First-principles data

Ga4CO4 (I-4, tetragonal) by r2SCAN → formation energy -1.48 eV/atom
Sr2N2H (C2/c, monoclinic) by r²SCAN+D4 (remark: doubtful: it includes the strain energy of another functional's geometry) → formation energy -0.72 eV/atom
ordered TaW0.5Mo0.5C2 (Amm2, orthorhombic) by PET-OMat-S (machine-learned potential) → formation energy -0.25 eV/atom
CoCuSn8 (C222) by SevenNet-l3i5 (machine-learned potential) → formation energy -0.04 eV/atom
ordered In0.25Al0.75As0.5P0.5 (P3m1, trigonal) by PET-OMat-S (machine-learned potential) → formation energy -0.45 eV/atom
RbNaMg2Sb2 (P4mm) by PET-OMat-S (machine-learned potential) → formation energy -0.52 eV/atom
Mg3N2 (P63/mmc) by r²SCAN+D3(BJ) → formation energy -0.91 eV/atom [expt.: Mg3N2 (Ia-3): formation enthalpy -115.2 kcal/mol (298 K)]
Ga5N2P2Sb (R3m, rhombohedral) by r2SCAN → formation energy -0.13 eV/atom